First-principles data

formula	symmetry	case	functional	remark	result
NbW₃S₃Se₅	Pm	neutral missing selenium atom (v_Se) (site 4 of 5), 24 atoms/cell	optB88-vdW	doubtful: the average over energy may be far from the value at the Fermi level itself, and can even change the other way	mean density of states in a window of roughly ±0.4 eV centred on EF 0.203 states/eV per atom
V₄AlSe₈	F4̄3m	-	r2SCAN meta-GGA	-	mean density of states in a window of roughly ±0.4 eV centred on EF 0.387 states/eV per atom; near-EF spin polarization 17.20 %; maximum atom-resolved spin moment 1.358 μ_B
FeCoNi₆	Cmcm	-	DFT (PBEsol)	-	mean density of states in a window of roughly ±0.4 eV centred on EF 1.101 states/eV per atom; near-EF spin polarization -64.99 %; maximum atom-resolved spin moment 2.816 μ_B; enthalpy of mixing ΔH_mix from the I4/mmm end members CoNi₃ and FeNi₃ 2.947 meV per atom
In8GaSn6	R-3	Mg substituting for In (13-fold site), 1 in 16	DFT (PBEsol)	-	mean density of states in a window of roughly ±0.4 eV centred on EF 0.480 states/eV per atom